compound; system; functional; remark; lower limit of the log10 uptake rate ratio (bare Si/Si₃N₄) at 600 °C; upper limit at 600 °C of log10(uptake rate on bare Si / uptake rate on Si₃N₄)
bare Si(100), with buckled dimers (p(2×2)) versus amorphous Si3N4 with 4.3 NH2 and 4.3 NH per nm²; initial uptake of BCl3 with no inhibitor, p_precursor = 10 Pa; transition-state theory on HSE06-D3(BJ)//r2SCAN+rVV10 (no better than guessing on published processes); "r2SCAN+rVV10 missed its lab check on sticking probabilities; first steps on ideal surfaces, not a film's selectivity; one patch of a glass that a learned potential made; the limits are for a further step that takes 1 s or no time; the slab has a lower form; this approach missed its lab check on selectivity; uptake on bare Si may be too high"; -2.5; 0.0